Calculated properties

| crystal | space group | system | theory | remark | result |
|---|---|---|---|---|---|
| Rh(CH₃)(PF₃)₂ on Rh(211) | - | - | rev-vdW-DF2 | some starts fell apart, so it may be short-lived | Bader charge on the adsorbate (net) -0.26 e; work function change upon adsorption at one adsorbate per 1.78 nm² 0.20 eV; wavenumber of the stiffest harmonic adsorbate mode 3060 cm-1 |
| NH₂- and NH-covered beta-phase Si₃N₄(0001) (6.0 and 6.0 per nm², respectively) | - | C atom (in C8H10O2Ru; bonded to O and Ru; one of 2 alike) of the adsorbed product of the step Ru(dmbd)(CO)3 → Ru(dmbd)(CO)2* + CO (dmbd = 2,3-dimethylbutadiene), adsorbate coverage of 0.67 per nm² | r²SCAN ΔSCF on r²SCAN+rVV10 geometries | not checked against measurements; the product may have lower forms | core-level C 1s binding-energy shift (relative to C bonded to O and Ru in gaseous Ru(dmbd)(CO)3) -2.55 eV; initial-state part of the C 1s shift (relative to C bonded to O and Ru in gaseous Ru(dmbd)(CO)3) -1.57 eV; final-state (screening) part of the C 1s shift (relative to C bonded to O and Ru in gaseous Ru(dmbd)(CO)3) -0.98 eV |
| zirconium silicide (Zr₂Si) | I4/mcm | C at the Si position (C_{Si}) | LAK + defect scattering theory | not checked against measurements | average residual resistivity per at.% over crystal directions, dilute limit 8.10 μΩ cm per at.% |
| α-GeSe | Pnma | B on Se's site | HSE06 | this charge state isn't settled | minimum B–Se interatomic distance in charge state +3 1.97 Å; off-center distance of the B dopant, charge state +3 1.55 Å; minimum B–Ge interatomic distance in charge state 0 2.11 Å; off-center distance of the B dopant, charge state 0 1.12 Å; minimum B–Ge interatomic distance in charge state -2 2.10 Å; off-center distance of the B dopant, charge state -2 0.31 Å |
| reaction Ru(PhEt)(chd)* → Ru(cyclo[C(CHCH3)CHCHCHCHCH])(chd)* + H* on Ru(0001) precovered with 5.0 H per nm² | - | 1.59 nm² cell, PhEt: ethylbenzene, chd: 1,3-cyclohexadiene | optB88-vdW//rev-vdW-DF2 | the same calculation in rev-vdW-DF2 missed its lab check on clean surfaces' barriers; the search may have missed a lower arrangement of the layer | activation barrier relative to the adsorbed reactant 0.41 eV; coverage-induced shift of the transition-state energy from its clean-surface value, both relative to the gas phase 0.09 eV |
| bare W(110) | - | surface W atom (bonded to 10 W, and to Ti of the adsorbate; 0.1 Å below the adsorbate-free surface's top heavy atom; W-W 2.63 to 3.27 Å, W-adsorbate Ti 3.26 Å) beside the adsorbed product of the step Ti(NMe2)4 → Ti(NMe2)3* + NMe2*, coverage 0.88 per nm² | r²SCAN ΔSCF on r²SCAN+rVV10 geometries | its lab check passed, but had no case like this; the product may have lower forms | W 4f7/2 core-electron binding energy (CEBE) from E_F on a scale anchored to one measured line 30.99 eV; W 4f7/2 core-level shift with respect to the substrate line -0.40 eV; W 4f7/2 XPS shift due to initial-state effects, measured from the substrate's own peak -0.26 eV; final-state (screening) contribution to the W 4f7/2 binding energy shift from the substrate line -0.14 eV |
| hydroxylated α-Al₂O₃(0001) surface with 15.3 bridging OH groups per nm² | - | C atom (in C2H6AlO; bonded to 3 H and C) of the adsorbed product of the step O-AlEt2* + H2O → O-AlEt(OH)* + C2H6 (earlier: AlEt3 monomer binds at O-H and loses Et as C2H6), adsorbate coverage of 0.73 per nm² | r²SCAN ΔSCF on r²SCAN+rVV10 geometries | not checked against measurements; the product may have lower forms | C 1s core-level shift with respect to C bound to 3 H and one C in gas-phase triethylaluminum -1.42 eV; initial-state part of the C 1s shift (relative to C bonded to 3 H and C in gaseous AlEt3) -0.64 eV; final-state (screening) part of the C 1s shift (relative to C bonded to 3 H and C in gaseous AlEt3) -0.78 eV |
| O vacancy with 2 H added, near the interface between amorphous SiO₂ and the amorphous InGaZnO₄ beneath it (model 2) | - | z = 1.7 Å into amorphous SiO₂, with z = 0 at interface 1 | HSE06 | one site in one model; the passivant doesn't stay bonded at the defect; its depth differs with its charge | net magnetic moment (spin only) in charge state +3 1 μ_B; largest local magnetic moment by Hirshfeld analysis, on Si, charge state +3 0.35 μ_B |
| tetragonal (P42/nmc) Hf0.5Zr0.5O2 with Gd on 12.5% of the cation sites and compensating vacancies on 3.12% of the O sites | - | clamped to the polar phase's (001) plane at +2% biaxial strain, in its own lowest orientation, one quasi-random Hf14Zr14Gd4O62 cell | r²SCAN+rVV10 | the tetragonal cell is distorted, and is tetragonal only on average | effective coordination number of O 3.3; mean interatomic distance from O to its bonded neighbors 2.164 Å |
| V_N near the Si₃N₄/Si(111) interface | - | within a-Si₃N₄, 1.2 Å beyond interface 2, first shell of 3 Si | HISS | one site in one model; the same calculation in HSE06 missed its lab check | effective U for charge state 0 0.56 eV |
| free-standing ZrO₂ slab (parent phase: tetragonal P42/nmc, orientation: (110), cation layers: 2) | - | H₂O adsorbed on both surfaces at 2 per 26 Å² each, indexed to lattice parameters 3.6, 3.6 and 5.2 Å | PBEsol on r²SCAN+rVV10 geometries | the same calculation in r2SCAN+rVV10 missed its lab check | surface energy σ (mean of both faces, relative to the crystal and free H2O at 0 K) -0.28 J/m2 |
| H-covered In0.5Ga0.5P(001)-2×2 | - | band of the P-H stretch of PH bonded to Ga, In and P (one mode per cell) at the reacting site before the step PH3(g) + H* → PH2* + H2(g) (at a surface P atom; with one H on each dimer), 1.3 nm² surface cell | r²SCAN+rVV10 | not checked against measurements | infrared band strength per cell for out-of-plane polarisation 1.4 km/mol |